Simulation summary

A zinc atom occupying a copper lattice site in AuCa2Cu in P4/mmm, tetragonal (on 1 of 8 sublattice sites) was studied in PBEsol, where its energy of substitution equals -0.39 eV.
Within PET-OMat-S (machine-learned potential), a cadmium atom occupying an aluminum lattice site (site 3 of 3) in Al3As6BGa2 in Cm, monoclinic (on 1 of 18 sublattice sites) is found to have an energy of substitution of 0.99 eV.
Zr substituting for Sc in Sc2NbSi2 in P4/mbm (1 in 12) was studied in PBEsol, where its energy of substitution equals -0.47 eV.
A tantalum atom occupying a scandium lattice site in CaPt2ScTi in I-4m2, tetragonal (on 1 of 5 sublattice sites) was studied in BEEF-vdW (remark: doubtful: it includes the strain energy of another functional's geometry), where its energy of substitution equals 1.32 eV.